Compound; Symmetry; Case; Functional; Remark; Substitutional energy [eV]
chalcopyrite CuInS2; No. 122; Ca_{Cu} center, substituted fraction x = 1/8; r²SCAN; -; -1.76
orthorhombic niobium silicide (Nb5Si3); No. 69; Ir_{Si} center (10-fold site), substituted fraction x = 1/12; HSE; doubtful; 1.31